Simulation summary

We ran PBEsol on r2SCAN geometries on the recoil ejection of GaH from the surface of GaN(0001), with H on three in four of the top Ga atoms (whole GaH group kicked along the outward surface normal, 3 Ga–N bonds to the surface, group's Ga atom 1.55 Å below the topmost atom, 1.05 nm² cell, 0 K) (remark: not checked against measurements) and found that its frozen-atom removal energy (to take neutral GaH far away with every atom frozen) is 7.75 eV.
When an O atom (bonded to 2 In and 1 Ga; 3.27 Å from the defect) at interstitial H (charge -1; as a hydroxyl; nearest metals In at 2.6 Å, In at 2.6 Å, In at 2.6 Å, Ga at 2.8 Å and In at 2.9 Å) in amorphous In-Ga oxide (In:Ga = 2:1) is calculated with HSE06 on r2SCAN geometries (remark: such values missed their lab check; a learned potential made the glass; it may ionize in a larger cell; metals trap two of the electrons, and in HSE06 such forms are almost never as stable as charge +1), the quadrupole coupling C_Q of ¹⁷O is 5.63 MHz.
We ran DD-PBE0 on HSE06 geometries on the (Zr(Si) + S(O)) complex in quartz (SiO2) (P3221) (charge +3, spin 1/2, about C1 symmetry, nucleus: O with 2 Si at 1.59 to 1.64 Å, 3.88 Å from the atom with the most spin) and found that its isotropic ¹⁷O hyperfine coupling a is -2.69 MHz, its axial ¹⁷O hyperfine coupling b (A∥ = a + 2b) is -0.59 MHz, its quadrupole coupling eQVzz/h of ¹⁷O is -5.78 MHz and its net spin on the atom (in its Voronoi cell) is 0.003 electrons.
When the (V(N) + Ge(Al)) complex in aluminum nitride AlN (charge -3, spin 1/2, about Cs symmetry, nucleus: Ge with 3 Al at 2.34 to 2.37 Å, part of the defect and with the most spin) is calculated with r2SCAN on HSE06 geometries, the quadrupole coupling eQVzz/h of ⁷³Ge is -105 MHz and the net spin on the atom (in its Voronoi cell) is 0.380 electrons.
We ran RPBE on r2SCAN geometries on vacancy-assisted lanthanum migration in molybdenum silicide Mo3Si (Pm-3n) (substitutional on the Mo site, paired with V_Mo) (remark: not checked against measurements; activation energies built on it missed their lab check) and found that its migration barrier (along [010]) is 4.62 eV, its upper bound on the migration barrier (in all three dimensions) is 5.01 eV and its top of the highest hop in which the guest moves (above the lowest guest-vacancy pair) is 4.62 eV.
When a RhAl(001)/KNbO3(001)/RhAl(001) capacitor (P4mm film, Rh-terminated electrodes) under short-circuit boundary conditions (16 cation planes thick, ending in NbO2 below and KO above, CsCl-type RhAl strained to fit the film, abrupt single-domain model, polarized toward the top interface, reached by spontaneous reversal from the opposite polarity, at the interface that the polarization points toward) is calculated with r2SCAN+rVV10 (remark: not checked against measurements; the electrode is strained by up to 5.6%), the distance from the film's outermost cations to the electrode's first plane is 2.51 Å, the buckling of the electrode's first plane is 0.20 Å, the Bader charge of the nearer half of the electrode is 0.46 e/nm², the mean Bader charge of the film's outermost O is -1.13 e and the greatest height of the film's O beyond its outermost cations is 0.20 Å.
We ran r2SCAN on HSE06 geometries on the (H(i) + La(Zr)) complex in O4 Si1 Zr1 (I41/amd) (charge -1, spin 1/2, about C1 symmetry, nucleus: O with 1 Si at 1.61 Å and 2 Zr at 2.18 to 2.21 Å, 2.21 Å from the atom with the most spin) (remark: this charge is never the stable one; in a test radical the isotropic part was over 25% off the all-electron value) and found that its isotropic ¹⁷O hyperfine coupling a is 1.26 MHz and its axial ¹⁷O hyperfine coupling b (A∥ = a + 2b) is -1.61 MHz.
When Zn2SnO4 (P4122) with Ti on 12.5% of the Zn sites (3.1×10²¹ cm⁻³) (periodic array of neutral dopants, site beside 6 O, at the undoped r2SCAN lattice, no spin-orbit coupling) is calculated with r2SCAN meta-GGA (remark: the same calculation in HSE06 missed its lab check), the optical effective mass along c (undoped host with as many electrons in rigid bands) is 0.580 m_e and the optical effective mass perpendicular to c (undoped host with as many electrons in rigid bands) is 0.596 m_e.